Computed values

* MgZnSe2 (Pmn21), shells: Se 4p: PBEsol-1/2 on Se 4p Eg^dir − Eg (PBEsol-1/2, Se 4p) 0.00 eV